Within r2SCAN, LaCuAsP in I4/mmm is found to have a reflectance trough wavelength of 510 nm and a R at the reflectance dip of 39 %. tetragonal CaZnBi2 in I4/mmm, tetragonal was studied in r²SCAN+rVV10, where its reflectance trough wavelength equals 740 nm and its R at the reflectance dip equals 36 %. rhombohedral NaLi5Sn4 in R3m, rhombohedral was studied in r2SCAN, where its reflectance trough wavelength equals 650 nm and its R at the reflectance dip equals 39 %. orthorhombic BaSrGe4 in Immm, orthorhombic was studied in r2SCAN, where its reflectance trough wavelength equals 630 nm and its R at the reflectance dip equals 36 %. Within r2SCAN, tetragonal Sc2MgHfN in P4/mmm, tetragonal is found to have a reflectance trough wavelength of 570 nm and a R at the reflectance dip of 45 %. tetragonal ScMg4Ag5 in P4/mmm, tetragonal was studied in r2SCAN, where its reflectance trough wavelength equals 560 nm and its R at the reflectance dip equals 62 %. Within r2SCAN, CuZnSe2 in P3m1 is found to have a reflectance trough wavelength of 630 nm and a R at the reflectance dip of 6 %. Within r2SCAN, orthorhombic La2AlGe3 in Imm2, orthorhombic is found to have a reflectance trough wavelength of 530 nm and a R at the reflectance dip of 44 %. tetragonal Mn5Co4Ru in P4/mmm, tetragonal was studied in r2SCAN, where its reflectance trough wavelength equals 650 nm and its R at the reflectance dip equals 46 %. tetragonal TaCoAl5 in P4/mmm, tetragonal was studied in r2SCAN, where its reflectance trough wavelength equals 420 nm and its R at the reflectance dip equals 43 %. Sc4Ru5Al in P4/mmm was studied in r2SCAN, where its reflectance trough wavelength equals 600 nm and its R at the reflectance dip equals 34 %. cubic TaMoZn4 in F-43m, cubic was studied in r2SCAN, where its reflectance trough wavelength equals 630 nm and its R at the reflectance dip equals 50 %. hexagonal Hf6CoAs2 in P-62m, hexagonal was studied in r2SCAN, where its reflectance trough wavelength equals 540 nm and its R at the reflectance dip equals 48 %. monoclinic Ca3Ag4Zn2 in C2/m, monoclinic was studied in r2SCAN, where its reflectance trough wavelength equals 680 nm and its R at the reflectance dip equals 69 %. monoclinic Sr2Ag3Sn in Cm, monoclinic was studied in r2SCAN, where its reflectance trough wavelength equals 660 nm and its R at the reflectance dip equals 53 %. orthorhombic Ca3Cu4Sn4 in Immm, orthorhombic was studied in r2SCAN, where its reflectance trough wavelength equals 690 nm and its R at the reflectance dip equals 40 %. orthorhombic Ba3Pt2Sn7 in Cmmm, orthorhombic was studied in r2SCAN, where its reflectance trough wavelength equals 440 nm and its R at the reflectance dip equals 46 %. La2Mg6In3 in P-62m was studied in r2SCAN, where its reflectance trough wavelength equals 430 nm and its R at the reflectance dip equals 54 %. Y3Mg3RhPd2 in P-62m was studied in r2SCAN, where its reflectance trough wavelength equals 510 nm and its R at the reflectance dip equals 45 %. Within r2SCAN, tetragonal V8Pt in I4/mmm, tetragonal is found to have a reflectance trough wavelength of 520 nm and a R at the reflectance dip of 54 %. Within r2SCAN, Ti4MnRh5 in P4/mmm is found to have a reflectance trough wavelength of 580 nm and a R at the reflectance dip of 46 %. rhombohedral LaZnAsN in R3m, rhombohedral was studied in r2SCAN, where its reflectance trough wavelength equals 490 nm and its R at the reflectance dip equals 9 %. tetragonal AgPdF4 in I4/mcm, tetragonal was studied in r2SCAN, where its reflectance trough wavelength equals 430 nm and its R at the reflectance dip equals 3 %. Within r2SCAN, TiPt3Al2 in P-3m1 is found to have a reflectance trough wavelength of 390 nm and a R at the reflectance dip of 35 %.